PbSi2C3 [P3m1, trigonal] | PBE | volume: 13 Å³ per atom
PbGeSi14 [P-42m, tetragonal] | PET-MAD-S 1.6 (machine-learned potential) | volume: 21 Å³ per atom